{"compound": "amorphous phase of In-Ga-Zn-O with 1:1:2 cation stoichiometry", "system": "Ga atom (bonded to 4 O; 2.43 Å from the defect) at an O vacancy (charge +2; the missing O was bonded to 1 Ga and 3 Zn; nearest metals Zn at 1.7 Å, Zn at 2.4 Å, Ga at 2.4 Å, Zn at 3.0 Å and Ga at 3.3 Å)", "method": "r²SCAN", "remark": "such values missed their lab check; a learned potential made the glass; includes a lasting rearrangement of the glass", "⁷¹Ga quadrupole coupling constant (C_Q) [MHz]": 36.0, "η (EFG)": 0.27}
{"compound": "layered hexagonal (held flat) AlN with Zr on 6.25% of the cation sites and compensating vacancies on 2.08% of the cation sites", "system": "clamped to the wurtzite phase's (0001) plane at -1% biaxial strain, one quasi-random Al44Zr3N48 cell", "method": "r²SCAN+rVV10", "average volume per cation [Å³]": 18.94, "c/a": 1.444, "average in-plane stress (positive = tensile, negative = compressive) [GPa]": -35.2}
{"compound": "wurtzite AlN", "space_group": "P63mc", "system": "B on Al's site next to a vacancy of N, charge +2, spin 1/2, about Cs symmetry, nucleus: Al with 4 N at 1.88 to 1.91 Å, 3.0 Å from the atom with the most spin, mean of 2 alike", "method": "HSE", "remark": "the sign means little, as η is near 1", "e²qQ/h of ²⁷Al [MHz]": -2.26, "quadrupole asymmetry parameter": 1}
{"compound": "HZO", "space_group": "Pc", "system": "Si(Hf)-Sr(Hf) pair, polar orthorhombic phase, Hf and Zr in alternate (001) planes, charge -2, atom: Si with 4 O at 1.66 to 1.72 Å, part of the defect", "method": "r²SCAN ΔSCF", "remark": "such values missed their lab check; the frozen core may make Si's shifts 10 to 20% too large", "Si 2p binding energy minus that of silicon substituting for hafnium in charge state 0 [eV]": -0.42, "Si 2p initial-state CLS vs. Si_Hf (q = 0) [eV]": -0.33, "final-state contribution to the Si 2p core-level shift relative to Si on the Hf site in charge state 0 [eV]": -0.09}
{"compound": "cassiterite (tin dioxide)", "system": "Tc(Sn), global-minimum configuration found for each charge state", "method": "HSE", "remark": "the supercell may bias an open shell's anisotropy; not checked against measurements", "change in formation energy per unit tensile biaxial strain in the (001) plane for charge state +2 with the Fermi level at the valence band maximum [meV/%]": 107, "∂E_form/∂ε for [100] uniaxial loading with free lateral relaxation, tensile strain positive, charge +2, Fermi energy at the VBM [meV/%]": 22}
{"compound": "O_i near the a-HfO2/a-In2O3 interface", "system": "amorphous In2O3 layer, 6.9 Å away from interface 1, bonded to 2 oxygen when the charge is +2 and to 4 indium when it is -2", "method": "HSE", "remark": "one site in one model; its depth differs with its charge", "total spin magnetic moment (q = +2) [Bohr magnetons]": 0.00, "shortest bond length of the O atom, to O, charge state +2 [Å]": 1.412, "IAO charge of the O atom, charge state +2 [e]": 0.00}
{"compound": "a-Ga-Zn-O (cation ratio Ga:Zn = 1:2)", "system": "Zn atom (bonded to 3 O; to 4 O without the defect; 3.92 Å from the defect) at interstitial H (charge -1; as a hydroxyl; nearest metals Zn at 2.4 Å, Zn at 2.4 Å, Zn at 2.7 Å, Zn at 2.9 Å and Ga at 3.3 Å)", "method": "LAK on r²SCAN geometries", "remark": "such values missed their lab check; a learned potential made the glass; metals trap two of the electrons, and in HSE06 such forms are almost never as stable as charge +1; includes a lasting rearrangement of the glass", "electric quadrupole interaction constant C_Q(⁶⁷Zn) [MHz]": 34.5}
{"compound": "α-cristobalite SiO2(101) with 4.9 single silanols per nm²", "system": "surface O atom (bonded to Si, and to Al of the adsorbate; 0.3 Å below the adsorbate-free surface's top heavy atom) beside the adsorbed product of the step O-AlMeCl* + O3 → O-AlCl(CH2-OOOH)* (earlier: AlMe2Cl monomer binds at O-H and loses Me as CH4), coverage 0.61 per nm²", "method": "r²SCAN ΔSCF on r²SCAN+rVV10 geometries", "remark": "its lab check passed, but had no case like this; the product may have lower forms", "O 1s BE (vs. E_vac of the adsorbate-free surface, one-point calibration to experiment) [eV]": 536.99, "O 1s relative binding energy (substrate line set to zero) [eV]": -0.98, "O 1s core-level shift excluding final-state screening, relative to the same line of the substrate [eV]": -0.85, "final-state (screening) contribution to the O 1s binding energy shift from the substrate line [eV]": -0.13}